Computed values

Calculations on Hf substituting for Zr in ZrAu2Al in Fm-3m (1 in 8) with PBEsol yield a near-Fermi-level density of states (DOS, window half-width ≈ 0.4 eV) of 0.348 states/eV per atom.

With TASK, we obtain for Pd12Sn3Bi in P4/mmm a near-Fermi-level density of states (DOS, window half-width ≈ 0.4 eV) of 0.264 states/eV per atom.

Calculations on Ti8SiGeC4S2 in Imm2 with r2SCAN yield a near-Fermi-level density of states (DOS, window half-width ≈ 0.4 eV) of 0.365 states/eV per atom and a mixing enthalpy with respect to P-6m2 Ti4SiC2S and P-6m2 Ti4GeC2S of 0.839 meV/atom.

Calculations on the Pd_Ni defect (next to 1 Mn and 7 Zn) in trigonal MnNi3Zn2 in P-3m1 (substitution level 1/18) with r2SCAN yield a near-Fermi-level density of states (DOS, window half-width ≈ 0.4 eV) of 0.401 states/eV per atom, an electron spin polarization in an energy window around EF of -13.63 %, a cell spin magnetic moment of 30.51 μB and a max. atomic spin moment ms of 3.707 μB.

With r2SCAN, we obtain for a neutral Al vacancy in BaZnAlSi2 in I-4m2 (25-atom cell) a near-Fermi-level density of states (DOS, window half-width ≈ 0.4 eV) of 0.285 states/eV per atom.

With r²SCAN+SOC, we obtain for triclinic Ta10Nb3 in P-1 a near-Fermi-level density of states (DOS, window half-width ≈ 0.4 eV) of 1.295 states/eV per atom.

With r2SCAN, we obtain for the Mo_Zr defect (8-fold site) in Mn5Si3-type Zr5Si3 (substitution level 1/20) a near-Fermi-level density of states (DOS, window half-width ≈ 0.4 eV) of 0.502 states/eV per atom.

Calculations on the O_i[0] defect in hexagonal HfCo6As4 in P-6m2 (supercell size: 33 atoms) with SG4 yield a near-Fermi-level density of states (DOS, window half-width ≈ 0.4 eV) of 0.719 states/eV per atom.